According to HSE, Ca2MgO3 (space group Immm) has a theoretical energy gap of 5.8 eV.

At the r²SCAN level, TaCoCuAl (space group F-43m) shows a solar absorptance α_s (opaque) of 44 %, a visible light transmittance of a 10 nm film of 20 % and an average interband ε₂ between 800 and 2500 nm of 37.

At the r2SCAN+rVV10 level, Cs3Sb2 (space group C2/c) shows a density of electronic states at ε_F of 0.62 per eV per atom.

According to r²SCAN, La6CoIn (space group C2/m) has a heat of formation of -0.1 eV atom⁻¹.

At the r2SCAN+U level, Co3B7O13Cl (space group R3c) shows a theoretical energy gap of 3.8 eV.

At the r2SCAN+U+rVV10 level, Mg3CoCl8 (space group R-3m) shows a largest sphere-integrated spin magnetic moment of 2.68 μ_B.

At the r²SCAN level, Fe2Ge3 (space group R-3c) shows an interband imaginary permittivity ε″ at 0.5 eV of 25, an interband imaginary permittivity ε″ at 0.75 eV of 19, an interband imaginary permittivity ε″ at 1 eV of 20, an interband imaginary permittivity ε″ at 1.25 eV of 17, an interband imaginary permittivity ε″ at 1.5 eV of 18 and an interband imaginary permittivity ε″ at 2 eV of 26.

At the r2SCAN+U level, CaMgCo2F8 (space group Cmmm) shows a Mg quadrupolar coupling constant C_Q (absolute value) of 2.41 MHz, a maximum magnesium nuclear quadrupole resonance (NQR) frequency of 0.680 MHz, an electric field gradient V_zz at Co of -9.43 ×10²¹ V/m², an EFG asymmetry (Co) of 0.14, a Co quadrupolar coupling constant C_Q (absolute value) of 95.8 MHz and a maximum cobalt nuclear quadrupole resonance (NQR) frequency of 20.5 MHz.